Simulation summary

We ran WC on C1 Hf2 N5 Zr4 (C2/m) (remark: doubtful: it includes the strain energy of another functional's geometry) and found that its energy of mixing from Hf6CN5 and Zr6CN5 in the C2/m structure is -7.093 meV/atom.